Simulation summary

compound & symmetry & functional & energy of formation [eV/atom] & experiment \\
\hline
CoAu2InSb & P3m1 & SevenNet-l3i5 (machine-learned potential) & 0.2 & - \\
K$_2$NaAs & P6$_3$/mmc & PBEsol & -0.4 & - \\
La$_2$NiZnSe$_6$ & R$\bar{3}$ & PBE & -1.1 & - \\
Ag$_2$ZnSiH$_8$ & P3m1 & PET-MAD-S 1.6 (machine-learned potential) & 0.4 & - \\
CsBr2Cl & P4/mmm & PET-MAD-S 1.6 (machine-learned potential) & -1.2 & - \\
alpha-CaH$_2$ & - & PBEsol & -0.6 & formation enthalpy -186.2 kJ/mol (298 K) \\
ordered Sn$_{0.375}$Si$_{0.125}$Ge$_{0.5}$ & P$\bar{4}$3m & PBE & 0.1 & - \\
LaTiGe & P4/nmm & MACE-MPA-0 (machine-learned potential) & -0.6 & - \\